Simulation summary

crystal & space group & theory & average volume per atom [Å^3/atom] \\
\hline
Al5W & R32, #155 & PBEsol & 15.2 \\
PtNiRh4La2B2 & I4/mmm, #139 & PBEsol & 15.0 \\
Sn2CSi & R3m, #160 & PBEsol & 19.0 \\
NiTiSi2 & Pmn21, #31 & MACE-MPA-0 (machine-learned potential) & 12.9 \\